* zinc-blende GeSi [F-43m], interstitial Ni, ordered model, neutral, 1e20 defects/cm³: r²SCAN + T-matrix and Boltzmann transport (remark: this method missed its lab check; the real, disordered material conducts heat much less well; rough, as an atom is too loosely held to be harmonic) 200 K lattice thermal conductivity 76.8 W/m·K, 400 K lattice thermal conductivity 44.0 W/m·K, 600 K lattice thermal conductivity 32.8 W/m·K
* O-deficient antipolar orthorhombic (Pbca) HfO2 with 1.56% of the O sites vacant, uncompensated, stress-free, Hf32O63 cell: DFT-LDA (remark: not checked against measurements) energy relative to the polar orthorhombic Pca2_1 phase -19.3 meV per formula unit
* amorphous In-Ga-Zn-O (In:Ga:Zn = 3:1:1), O atom (bonded to 2 In and 2 Ga; 3.28 Å from the defect) at interstitial H (charge -1; as H on metal; nearest metals Ga at 1.6 Å, Ga at 2.1 Å, Ga at 3.1 Å, In at 3.2 Å and In at 3.2 Å): HSE06 on r²SCAN geometries (remark: such values missed their lab check; a learned potential made the glass; usually not the lowest form at this charge) C_Q(¹⁷O) -2.31 MHz
* [Ge(HPO4)(OH)3]- (solvent: water), tetrahedral, singlet, ligand bound by 1 phosphoryl O, protonated at phosphoryl O; ligand, in any protonation state: phosphate: ωB97M-V/SMD//B3LYP-D4 with no outer waters Ge charge in Knizia's intrinsic atomic orbital scheme 1.80 e, net charge on the HPO4 ligand from IAO population analysis -1.42 e, IAO charge per coordinated OH group (avg.) -0.46 e, partial charge on the most positive H atom from intrinsic atomic orbital analysis 0.426 e
* the gas-phase dissociative electron attachment e⁻ + GeMe3(OSiMe3) → GeMe3⁻ + OSiMe3: PBE0-D3(BJ)//ωB97X-D3(BJ) (remark: not checked against measurements) 0 K thermochemical threshold energy 3.51 eV
* alpha-alumina, La at the Al position, charge +2, spin 1, about C1 symmetry, nucleus: O with 4 Al at 1.86 to 1.99 Å, 2.57 Å from the atom with the most spin: DD-PBE0 on HSE06 geometries a_iso(¹⁷O) -2.50 MHz, axial component of the ¹⁷O hyperfine tensor, (A∥ − A_iso)/2 -2.75 MHz, eQV_zz/h at the ¹⁷O nucleus 2.11 MHz, atomic spin population (Voronoi partitioning) 0.029 electrons
* AlHCl2* → AlCl2* + H* on Al/Ir-terminated IrAl(110): rev-vdW-DF2 (remark: this method missed its lab check) transition-state energy referenced to the vapor-phase reactant -2.86 eV
* dissociation of adsorbed SiBr2I into adsorbed SiBrI and adsorbed Br on the Si-terminated (021) surface of C49-TiSi2 (indexed with a < c < b): RPBE//rev-vdW-DF2 (remark: not checked against measurements; the surface itself rearranges; a bond is so stretched that an adsorbate may be little more than its pieces) reaction energy with each species adsorbed separately -0.71 eV
* neutral Ge atom interacting with a neutral Tl atom in vacuum, lowest electronic state found, head-on collision, by centre-of-mass energy: scalar-relativistic CCSD(T) (remark: not checked against measurements) turning-point distance for a collision energy of 300 eV 0.933 Å
* CH3CH2CH3* on Al-terminated Al3Ti(110): detailed balance with unit sticking on r²SCAN+rVV10//rev-vdW-DF2 (remark: the same calculation in rev-vdW-DF2 missed its lab check on binding energies) log10 of the rate constant for desorption in s⁻¹ at 200 °C 12.5, log10 of the rate constant for desorption in s⁻¹ at 300 °C 12.8, log10 of the rate constant for desorption in s⁻¹ at 400 °C 13.0
* Si(100) 2×1 with both atoms of every dimer bearing one F, etch step (*Ge)SiF3 + *Ge-F → *Ge + *Ge + SiF4(g) (SiF4 leaving, with a neighbour's F; once the site has reacted with 2 F2; Ge in place of two of the site's Si neighbours), 1.18 nm² cell: HSE06-D3(BJ)//r²SCAN+rVV10 with a ωB97M-V cluster correction (remark: not checked against measurements) ΔE_rxn (to adsorbed products) -0.28 eV
* gaseous HfMeF2, name: difluoro(methyl)hafnium: ωB97M-V without VV10//ωB97X-D3(BJ) molecular dipole moment 1.22 D
* the gas-phase insertion SiCl(CH3)3 + SiCl2 → CH3Si(CH3)2SiCl3: ωB97X-D3(BJ) r_Si–Cl (broken bond, product geometry) 3.61 Å, BO_Mayer(Si–Cl) of the broken bond in the product 0.02, Si-Si distance (new bond in the product) 2.32 Å, Si-Si Mayer bond order (new bond in the product) 0.89, length of the newly formed Si–Cl bond in the product 2.05 Å, Mayer bond order of the product's new silicon–chlorine bond 1.18
* the gas-phase reaction Ti(OtBu)4 → Ti(OH)(OtBu)3 + Me2C=CH2: ωB97M(2)//PBE0-D3(BJ) (remark: not checked against measurements) reaction enthalpy ΔHr at T = 298 K 81.8 kJ/mol
* bare monoclinic HfO2(-111), reaction Hf* + WF6(g) → [1 W in Hf's place, with 2 F adsorbed]* + HfF4(g) at a top Hf atom (originally bonded to 6 O), 1.31 nm² cell: rev-vdW-DF2//r²SCAN+rVV10 (remark: not checked against measurements) conversion reaction energy -1.53 eV
* Zn–Cl bond cleavage in adsorbed ZnCl on Co(0001), leaving Zn* and Cl*: harmonic transition-state theory on optB88-vdW//rev-vdW-DF2 (remark: the same calculation in rev-vdW-DF2 missed its lab check on barriers; no saddle was found on the path) log10 k_fwd (s⁻¹) at 200 °C 11.4, log10 k_fwd (s⁻¹) at 300 °C 11.7, log10 k_fwd (s⁻¹) at 400 °C 11.9, log10 of the reverse reaction rate per site in s⁻¹ at unit coverages and 300 °C 10.0